Simulation summary

compound	system	theory	remark	result
decomposition of an adsorbed C6 chain to adsorbed CCCCC and a carbon adatom on the (110) surface of molybdenum	chain-C6: a chain of bare carbon atoms	optB88-vdW//rev-vdW-DF2	the same calculation in rev-vdW-DF2 missed its lab check	activation barrier from the adsorbed reactant 1.52 eV
C2H2* dissociation to 2 CH* on Ru(0001)	-	r2SCAN+rVV10//rev-vdW-DF2	the same calculation in rev-vdW-DF2 missed its lab check	activation barrier from the adsorbed reactant 0.82 eV; energy of the transition state relative to the gas-phase reactant -2.68 eV